Simulation summary

| Formula | Symmetry | System | Method | Remark | Result |
|---|---|---|---|---|---|
| TiIrPdCu(110) surface | F-43m | 6.4 Å thick film | HSE12s | - | density of states within about 0.2 eV of the Fermi energy 0.362 states/eV per atom |
| Cd2Hg3S3Se2(010) surface | Imm2 | 4.2 Å thick film | SOGGA | - | electron affinity χ 4.1 eV |
| MnFe2Ni2 | R-3m | gallium substituting for iron, 1 of 14 replaced | DFT (r2SCAN) | - | unit cell dimension a 4.107 Å; length of lattice vector c 12.25 Å; average of the 8 shortest interatomic distances from the doping site 2.476 Å; lattice volume change on a per-atom basis 0.488 % |
| Sc2VAsO8 | I-4m2 | - | hybrid DFT (HSE06) | - | volume per atom 12 Å³/atom |
| Sn5Ge5Si2 | P3m1 | arsenic substituting for germanium (site 1 of 5), 1 of 15 replaced | DFT-PBEsol | doubtful | substitution energy 0.1 eV |
| calcium pyroselenite | C2/c | neutral vacant oxygen site (site 3 of 3), relative to the pure elements, supercell of 32 atoms | hybrid DFT (HSE06) | - | formation energy E_f 2.2 eV |
| Rb2RuCl4Br2 | I4/mmm | - | rMS-RPBEl | - | volume per atom 36 Å³/atom |
| Mg3Pt7 | - | (100)-cut slab, ≈14-Å-thick layer, film plane {110} in the underlying cubic frame | DFT (r2SCAN) | - | calculated electronic band gap 0.0 eV |
| Ti4Mn2Rh4Au2Al3Ga | Fmm2 | - | r2SCAN+rVV10 | - | density of states within about 0.4 eV of the Fermi energy 0.367 states/eV per atom; ΔE_mix vs. P-4m2 Ti2MnRh2AuGa2 and P-4m2 Ti2MnRh2AuAl2 -0.440 meV atom⁻¹ |
| Mn6FeCo3Ge6 | P312 | - | DFT-PBEsol | - | volume per atom 12 Å³/atom |
| Ga3Al2As3Sb2 | Imm2 | neutral arsenic interstitial, periodic cell with 30 atoms | DFT (r2SCAN) | doubtful | calculated width of the largest electronic gap close to EF 0.527 eV |
| SrS2O6 | R3 | - | rVV10 | - | stiffness matrix element C33 15.34 GPa; stiffness matrix element C44 1.95 GPa; ν_VRH 0.316 |